First-principles data

[HSE06 band edges on the r2SCAN+rVV10 line-up] ferroelectric o-phase (Pca21) Hf0.5Zr0.5O2 (111) layer between two grounded Ru (0001) contacts, 6 cation planes thick, ordered alloy, hcp Ru strained to fit the film, abrupt single-domain model, polarization counted from cubic fluorite, with Al in place of all the outermost cations and 1/2 O removed for each outermost cation at its top interface, polarized toward the top interface (remark: this method missed its lab check): φ_Bn at the interface where P points from the electrode into the film = 2.22 eV, electron injection barrier at the electrode to which the polarization points = 2.23 eV, hole Schottky barrier height with polarization pointing away from the interface = 3.55 eV, Schottky barrier for holes Φ_Bp (P toward the contact) = 3.54 eV